Benchmark for Cu2S (P21/c)

Formation energy
- calculated, r2SCAN+rVV10: -0.159 eV/atom
- measured: -79.5 kJ/mol, or -0.275 eV/atom (formation enthalpy, chalcocite, 298.15 K)
- measured: -81.2 kJ/mol, or -0.281 eV/atom (formation enthalpy, chalcocite, 298.15 K)

Density
- calculated, r2SCAN+rVV10: 6.08 g/cm³
- measured: 5.6 g/cm³ (chalcocite, 293 K)

Band gap
- calculated, r2SCAN+rVV10: 0.24 eV
- measured: 1.2 eV (chalcocite, direct)